First-principles data

Pd5Ba (P6/mmm); r²SCAN; permittivity at 633 nm (ε1) -7.5; permittivity at 633 nm (ε2) 18
C10H7BrN2O2 (P-1); r²SCAN+rVV10; field gradient Vzz (Br) 72.3 ×10²¹ V/m²; field gradient's asymmetry (Br) 0.09; quadrupole coupling size (Br) 540 MHz; highest NQR line (Br) 270 MHz